Simulation summary

aqueous oxidation of the Si-As bond of Si(OH)3-AsH2 (a cluster model of arsenic-doped silicon) by H2O2, stepwise oxidative pathway, 1 M etchant, 3 added explicit waters | PBE0-D3(BJ)/SMD//B3LYP-D4 (remark: this method missed its lab check) | Gibbs energy of the reactant complex relative to the separated reactants (25 °C) 12.5 kJ/mol | Gibbs energy of the first intermediate relative to the separated reactants (adduct, 25 °C) 67.4 kJ/mol | Gibbs energy of the second intermediate relative to the separated reactants (adduct, 25 °C) 58.4 kJ/mol | Gibbs energy of the third transition state relative to the separated reactants (As-O forms, Si-As breaks, O-O breaks and H transfer, 25 °C) 83.0 kJ/mol | Gibbs energy of the product complex relative to the separated reactants (25 °C) -371.1 kJ/mol
Si–Ge bond oxidation by aqueous HO2⁻ in the Si(OSiH3)2(GeH3)-GeH3 cluster model of native-oxide-covered SiGe, stepwise oxidative pathway, 1 M etchant, 3 added explicit waters | PBE0-D3(BJ)/SMD//B3LYP-D4 (remark: this method missed its lab check) | Gibbs energy of the reactant complex relative to the separated reactants (25 °C) 25.5 kJ/mol | Gibbs energy of the intermediate relative to the separated reactants (adduct, 25 °C) 0.6 kJ/mol | Gibbs energy of the second transition state relative to the separated reactants (Ge-O forms, Si-Ge breaks and O-O breaks, 25 °C) 5.2 kJ/mol | Gibbs energy of the product complex relative to the separated reactants (25 °C) -455.6 kJ/mol
aqueous Ge(OH)3-OGe(OH)3 + HBr reaction (Ge–O cleavage, GeO2 cluster model), 3 extra explicit H2O, [preassociated etchant] = 1 M, associative mechanism | PBE0-D3(BJ)/SMD//B3LYP-D4 (remark: this method missed its lab check) | Gibbs energy of the reactant complex relative to the separated reactants (25 °C) -6.1 kJ/mol | Gibbs energy of the first transition state relative to the separated reactants (Ge-Br forms, 25 °C) 32.4 kJ/mol | Gibbs energy of the first intermediate relative to the separated reactants (adduct, 25 °C) 20.9 kJ/mol | Gibbs energy of the second intermediate relative to the separated reactants (adduct, 25 °C) 23.6 kJ/mol | Gibbs energy of the third transition state relative to the separated reactants (Ge-O breaks, 25 °C) 38.9 kJ/mol | Gibbs energy of the product complex relative to the separated reactants (25 °C) 16.3 kJ/mol
Ge-N bond-breaking reaction in wet etching of an oxidized germanium nitride surface (modeled as the cluster Ge(OH)3-NH2) by aqueous HCl, 3 extra explicit H2O, [preassociated etchant] = 1 M, associative mechanism | r2SCAN-D4/SMD//B3LYP-D4 (remark: this method missed its lab check) | Gibbs energy of the reactant complex relative to the separated reactants (25 °C) -32.0 kJ/mol | Gibbs energy of the first transition state relative to the separated reactants (Ge-Cl forms, 25 °C) -22.9 kJ/mol | Gibbs energy of the intermediate relative to the separated reactants (adduct, 25 °C) -39.3 kJ/mol | Gibbs energy of the second transition state relative to the separated reactants (Ge-N breaks, 25 °C) -5.8 kJ/mol | Gibbs energy of the product complex relative to the separated reactants (25 °C) -51.7 kJ/mol
aqueous-phase rupture of the Si–O linkage by H3PO4 in hafnium silicate modeled as the cluster Si(OH)3-OHf(OH)3, 3 additional explicit water molecules, 1 M etchant, associative mechanism | r2SCAN-D4/SMD//B3LYP-D4 (remark: this method missed its lab check; includes the metal's uptake of water; the metal may hold too few waters; forms with a further bridge, which can be much lower, were left out) | Gibbs energy of the reactant complex relative to the separated reactants (25 °C) -64.7 kJ/mol | Gibbs energy of the first transition state relative to the separated reactants (Si-O forms and H transfer, 25 °C) -5.2 kJ/mol | Gibbs energy of the intermediate relative to the separated reactants (adduct, 25 °C) -14.4 kJ/mol | Gibbs energy of the second transition state relative to the separated reactants (Si-O breaks, 25 °C) 0.9 kJ/mol | Gibbs energy of the product complex relative to the separated reactants (25 °C) -49.4 kJ/mol
aqueous Ga(OH)2(H2O)-SbH2 + HF reaction (Ga–Sb cleavage, GaSb cluster model), 3 extra explicit H2O, [etchant] = 1 M, incoming ligand coordinates to the metal first | PBE0-D3(BJ)/SMD//B3LYP-D4 (remark: this method missed its lab check; includes the metal's uptake of water; the metal may hold too few waters) | Gibbs energy of the reactant complex relative to the separated reactants (25 °C) -10.7 kJ/mol | Gibbs energy of the first transition state relative to the separated reactants (Ga-F forms, Ga-O breaks and 3 H transfers, 25 °C) 24.9 kJ/mol | Gibbs energy of the first intermediate relative to the separated reactants (with the bond whole and a new group other than water on the metal, 25 °C) -34.6 kJ/mol | Gibbs energy of the second transition state relative to the separated reactants (Ga-Sb breaks, 25 °C) 72.2 kJ/mol | Gibbs energy of the second intermediate relative to the separated reactants (with the bond broken and a new group other than water on the metal, 25 °C) 65.8 kJ/mol | Gibbs energy of the third transition state relative to the separated reactants (H transfer, 25 °C) 69.1 kJ/mol
wet-etch reaction in which liquid water breaks the Si-Si bond of silicon modeled as a SiH2(OH)-SiH2F cluster, 3 additional explicit water molecules, pure water, associative mechanism | ωB97M-V/C-PCM//B3LYP-D4 (remark: this method missed its lab check) | Gibbs energy of the reactant complex relative to the separated reactants (25 °C) 11.8 kJ/mol | Gibbs energy of the first transition state relative to the separated reactants (Si-O forms and 2 H transfers, 25 °C) 84.1 kJ/mol | Gibbs energy of the intermediate relative to the separated reactants (adduct, 25 °C) 76.2 kJ/mol | Gibbs energy of the second transition state relative to the separated reactants (Si-Si breaks and 2 H transfers, 25 °C) 108.4 kJ/mol | Gibbs energy of the product complex relative to the separated reactants (25 °C) -107.9 kJ/mol
aqueous cleavage of the Si-N bond of SiH-NH at a corner of the cage Si4(NH)6, whose other corners bear H (a cluster model of silicon nitride) by water, 3 additional explicit water molecules, pure water, associative mechanism | ωB97M-V/C-PCM//B3LYP-D4 (remark: this method missed its lab check) | Gibbs energy of the reactant complex relative to the separated reactants (25 °C) 23.4 kJ/mol | Gibbs energy of the first transition state relative to the separated reactants (Si-O forms and H transfer, 25 °C) 85.0 kJ/mol | Gibbs energy of the intermediate relative to the separated reactants (adduct, 25 °C) 48.2 kJ/mol | Gibbs energy of the second transition state relative to the separated reactants (Si-N breaks, 25 °C) 48.1 kJ/mol | Gibbs energy of the product complex relative to the separated reactants (25 °C) -90.3 kJ/mol
aqueous cleavage of the Si-O bond of Si(CH(CH3)2)(OH)2-OSiH3 (a cluster model of a low-k film or a silane's monolayer) by acid hydrolysis with H3O⁺, 3 additional explicit water molecules, 1 M etchant, associative mechanism | ωB97M-V/SMD//B3LYP-D4 (remark: this method missed its lab check; probably too high, as the hydronium must stay beside the bond) | Gibbs energy of the reactant complex relative to the separated reactants (25 °C) 33.0 kJ/mol | Gibbs energy of the intermediate relative to the separated reactants (adduct, 25 °C) 94.7 kJ/mol | Gibbs energy of the product complex relative to the separated reactants (25 °C) 49.5 kJ/mol
aqueous cleavage of the Si-O bond of Si-OH at a corner of the cage Si4O6, whose other corners bear H (a cluster model of SiO2) by H3PO4, 3 additional explicit water molecules, 1 M etchant, associative mechanism | LC-ωPBE-D3(BJ)/SMD//B3LYP-D4 (remark: this method missed its lab check) | Gibbs energy of the reactant complex relative to the separated reactants (25 °C) 15.2 kJ/mol | Gibbs energy of the first intermediate relative to the separated reactants (adduct, 25 °C) 31.0 kJ/mol | Gibbs energy of the second transition state relative to the separated reactants (H transfer, 25 °C) 39.7 kJ/mol | Gibbs energy of the second intermediate relative to the separated reactants (adduct, 25 °C) 39.7 kJ/mol | Gibbs energy of the third transition state relative to the separated reactants (Si-O breaks, 25 °C) 53.5 kJ/mol | Gibbs energy of the product complex relative to the separated reactants (25 °C) 36.0 kJ/mol
Si–Si oxidation reaction between the HO2⁻ anion and the Si(SiH3)(OH)2–SiH3 molecular cluster model of silicon in water, stepwise oxidative pathway, 1 M etchant, 3 added explicit waters | ωB97M-V/SMD//B3LYP-D4 (remark: this method missed its lab check) | Gibbs energy of the reactant complex relative to the separated reactants (25 °C) -14.9 kJ/mol | Gibbs energy of the first transition state relative to the separated reactants (Si-O forms, 25 °C) 12.3 kJ/mol | Gibbs energy of the intermediate relative to the separated reactants (adduct, 25 °C) -0.9 kJ/mol | Gibbs energy of the second transition state relative to the separated reactants (Si-O forms, Si-Si breaks, O-O breaks and 3 H transfers, 25 °C) 10.2 kJ/mol | Gibbs energy of the product complex relative to the separated reactants (25 °C) -563.7 kJ/mol
aqueous Ge-Si oxidation by CH3CO3H (SiGe cluster model: GeH(SiH3)2-SiH3), 3 additional explicit water molecules, 1 M etchant, single-step oxidation | PBE0-D3(BJ)/SMD//B3LYP-D4 (remark: this method missed its lab check) | Gibbs energy of the reactant complex relative to the separated reactants (25 °C) 22.2 kJ/mol | Gibbs energy of the transition state relative to the separated reactants (Ge-O forms, Si-O forms, Ge-Si breaks, O-O breaks and H transfer, 25 °C) 99.7 kJ/mol | Gibbs energy of the product complex relative to the separated reactants (25 °C) -372.9 kJ/mol
aqueous Si-N acid hydrolysis of Si(NHSiH3)F2-NHSiH3 (SiN cluster model) with H3O⁺, 3 additional explicit water molecules, 1 M etchant, associative mechanism | r2SCAN-D4/SMD//B3LYP-D4 (remark: this method missed its lab check) | Gibbs energy of the reactant complex relative to the separated reactants (25 °C) 34.5 kJ/mol | Gibbs energy of the first transition state relative to the separated reactants (Si-O forms, 25 °C) 58.1 kJ/mol | Gibbs energy of the first intermediate relative to the separated reactants (adduct, 25 °C) 18.7 kJ/mol | Gibbs energy of the second intermediate relative to the separated reactants (adduct, 25 °C) 20.1 kJ/mol | Gibbs energy of the third transition state relative to the separated reactants (Si-N breaks, 25 °C) 25.7 kJ/mol | Gibbs energy of the product complex relative to the separated reactants (25 °C) -44.0 kJ/mol
Si–N bond cleavage in the silicon oxynitride cluster model Si(OSiH3)2(OH)-NHSiH3 by H3PO4 in aqueous solution, 3 additional explicit water molecules, 1 M etchant, associative mechanism | ωB97M-V/SMD//B3LYP-D4 (remark: this method missed its lab check) | Gibbs energy of the reactant complex relative to the separated reactants (25 °C) 31.1 kJ/mol | Gibbs energy of the first transition state relative to the separated reactants (Si-O forms, 25 °C) 39.7 kJ/mol | Gibbs energy of the intermediate relative to the separated reactants (adduct, 25 °C) 11.5 kJ/mol | Gibbs energy of the second transition state relative to the separated reactants (Si-N breaks, 25 °C) 16.6 kJ/mol | Gibbs energy of the product complex relative to the separated reactants (25 °C) -29.9 kJ/mol
Ge–O bond cleavage in Ge(OH)3-OGe(OH)3 (a cluster model of GeO2) by F⁻ in aqueous solution, 3 additional explicit water molecules, 1 M etchant, associative mechanism | PBE0-D3(BJ)/SMD//B3LYP-D4 (remark: this method missed its lab check) | Gibbs energy of the reactant complex relative to the separated reactants (25 °C) -5.2 kJ/mol | Gibbs energy of the first transition state relative to the separated reactants (Ge-F forms, 25 °C) 18.4 kJ/mol | Gibbs energy of the intermediate relative to the separated reactants (adduct, 25 °C) -6.2 kJ/mol | Gibbs energy of the second transition state relative to the separated reactants (Ge-O breaks, 25 °C) 47.2 kJ/mol | Gibbs energy of the product complex relative to the separated reactants (25 °C) 1.6 kJ/mol
Ge–O bond cleavage in GeCl2(OH)-OGeH3 (a cluster model of GeO2) by HF together with H3O⁺ in aqueous solution, 3 extra explicit H2O, [preassociated etchant] = 1 M, associative mechanism | PBE0-D3(BJ)/SMD//B3LYP-D4 (remark: this method missed its lab check) | Gibbs energy of the reactant complex relative to the separated reactants (25 °C) 24.4 kJ/mol | Gibbs energy of the first transition state relative to the separated reactants (Ge-F forms and H transfer, 25 °C) 45.2 kJ/mol | Gibbs energy of the first intermediate relative to the separated reactants (adduct, 25 °C) 31.7 kJ/mol | Gibbs energy of the second intermediate relative to the separated reactants (adduct, 25 °C) 21.3 kJ/mol | Gibbs energy of the product complex relative to the separated reactants (25 °C) 25.9 kJ/mol
aqueous-phase Si-N cleavage by HF + H3PO4 in Si(NHSiH3)3-NH2 (SiN cluster model), 3 extra explicit H2O, [preassociated etchant] = 1 M, associative mechanism | LC-ωPBE-D3(BJ)/SMD//B3LYP-D4 (remark: this method missed its lab check) | Gibbs energy of the reactant complex relative to the separated reactants (25 °C) -16.2 kJ/mol | Gibbs energy of the first transition state relative to the separated reactants (Si-O forms, 25 °C) 4.0 kJ/mol | Gibbs energy of the first intermediate relative to the separated reactants (adduct, 25 °C) -17.2 kJ/mol | Gibbs energy of the second transition state relative to the separated reactants (H transfer, 25 °C) -14.8 kJ/mol | Gibbs energy of the second intermediate relative to the separated reactants (adduct, 25 °C) -37.0 kJ/mol | Gibbs energy of the third transition state relative to the separated reactants (Si-F forms and 2 H transfers, 25 °C) 6.3 kJ/mol
aqueous cleavage of the Si-F bond of Si(OH)3-F by water (helped by NH4⁺), 3 additional explicit water molecules, 1 M etchant, associative mechanism | r2SCAN-D4/SMD//B3LYP-D4 (remark: this method missed its lab check) | Gibbs energy of the reactant complex relative to the separated reactants (25 °C) 7.4 kJ/mol | Gibbs energy of the first transition state relative to the separated reactants (Si-O forms, 25 °C) 41.3 kJ/mol | Gibbs energy of the first intermediate relative to the separated reactants (adduct, 25 °C) 33.4 kJ/mol | Gibbs energy of the second intermediate relative to the separated reactants (adduct, 25 °C) 37.1 kJ/mol | Gibbs energy of the third transition state relative to the separated reactants (Si-F breaks and 2 H transfers, 25 °C) 63.5 kJ/mol | Gibbs energy of the product complex relative to the separated reactants (25 °C) 25.4 kJ/mol
aqueous cleavage of the Si-C bond of Si(OH)3-CH=CH2 (a cluster model of a low-k film, as made or after a plasma) by water, adduct-free direct route in pure H₂O, 3 explicit waters in addition to the reactants | DLPNO-CCSD(T)/CBS//B3LYP-D4 plus ωB97M-V/SMD solvation (remark: this method missed its lab check) | Gibbs energy of the reactant complex relative to the separated reactants (25 °C) 17.1 kJ/mol | Gibbs energy of the transition state relative to the separated reactants (Si-O forms, Si-C breaks and 4 H transfers, 25 °C) 178.8 kJ/mol | Gibbs energy of the product complex relative to the separated reactants (25 °C) -76.2 kJ/mol
Si-Si scission by HF(aq) (Si model cluster: SiH2(SiH3)-SiH3), no further explicit waters, etchant at 1 mol/L, direct path with no adduct | ωB97M-V/SMD//B3LYP-D4 (remark: this method missed its lab check) | Gibbs energy of the reactant complex relative to the separated reactants (25 °C) 19.0 kJ/mol | Gibbs energy of the transition state relative to the separated reactants (Si-F forms, Si-Si breaks and H transfer, 25 °C) 187.7 kJ/mol | Gibbs energy of the product complex relative to the separated reactants (25 °C) -80.8 kJ/mol
oxidation by aqueous HO2⁻ of the Si-Si bond at a (100)-like SiH(OH)-Si edge site of the H-terminated Si10 cage model of silicon, stepwise oxidative pathway, 1 M etchant, 3 added explicit waters | LC-ωPBE-D3(BJ)/SMD//B3LYP-D4 (remark: this method missed its lab check) | Gibbs energy of the reactant complex relative to the separated reactants (25 °C) -15.5 kJ/mol | Gibbs energy of the first transition state relative to the separated reactants (Si-O forms, 25 °C) 28.8 kJ/mol | Gibbs energy of the intermediate relative to the separated reactants (adduct, 25 °C) 3.2 kJ/mol | Gibbs energy of the second transition state relative to the separated reactants (Si-O forms, Si-Si breaks, O-O breaks and H transfer, 25 °C) 32.2 kJ/mol | Gibbs energy of the product complex relative to the separated reactants (25 °C) -498.6 kJ/mol
Si–O bond scission by aqueous HF in the presence of H3O⁺ for the SiH3–OSiH3 cluster model of hydrogen silsesquioxane (HSQ), 3 extra explicit H2O, [preassociated etchant] = 1 M, associative mechanism | r2SCAN-D4/SMD//B3LYP-D4 (remark: this method missed its lab check) | Gibbs energy of the reactant complex relative to the separated reactants (25 °C) 38.1 kJ/mol | Gibbs energy of the first intermediate relative to the separated reactants (adduct, 25 °C) 54.4 kJ/mol | Gibbs energy of the second intermediate relative to the separated reactants (adduct, 25 °C) 32.0 kJ/mol | Gibbs energy of the product complex relative to the separated reactants (25 °C) 23.9 kJ/mol
the aqueous cleavage of the Si-O bond of Si(OH)3-OSi(OH)3 (a cluster model of SiO2) by acetic acid, 3 further explicit waters, etchant at 1 mol/L, associative path | PBE0-D3(BJ)/SMD//B3LYP-D4 (remark: this method missed its lab check) | Gibbs energy of the reactant complex relative to the separated reactants (25 °C) -0.5 kJ/mol | Gibbs energy of the first transition state relative to the separated reactants (Si-O forms, 25 °C) 59.0 kJ/mol | Gibbs energy of the first intermediate relative to the separated reactants (adduct, 25 °C) 53.0 kJ/mol | Gibbs energy of the second transition state relative to the separated reactants (H transfer, 25 °C) 66.9 kJ/mol | Gibbs energy of the second intermediate relative to the separated reactants (adduct, 25 °C) 67.6 kJ/mol | Gibbs energy of the third transition state relative to the separated reactants (Si-O breaks, 25 °C) 72.6 kJ/mol
aqueous Si-N acid hydrolysis of Si(NHSiH3)(NH2)2-NH2 (SiN cluster model) with H3O⁺, 3 additional explicit water molecules, 1 M etchant, associative mechanism | ωB97M-V/C-PCM//B3LYP-D4 (remark: this method missed its lab check) | Gibbs energy of the reactant complex relative to the separated reactants (25 °C) -25.6 kJ/mol | Gibbs energy of the first transition state relative to the separated reactants (Si-O forms, 25 °C) -7.9 kJ/mol | Gibbs energy of the first intermediate relative to the separated reactants (adduct, 25 °C) -8.3 kJ/mol | Gibbs energy of the second intermediate relative to the separated reactants (adduct, 25 °C) 2.8 kJ/mol | Gibbs energy of the third intermediate relative to the separated reactants (adduct, 25 °C) -76.0 kJ/mol | Gibbs energy of the fourth transition state relative to the separated reactants (Si-N breaks, 25 °C) -56.5 kJ/mol